Simulation summary

At the r2SCAN meta-GGA level, the (11-20) surface of Ca4Ag2InGa [R-3m] (7.8 Å film) shows a workfunction of 3.34 eV.